Calculations on Np2YK3S6 (space group C2/m, No. 12) with HSE06 hybrid DFT yield a calculated least direct gap of 1.78 eV.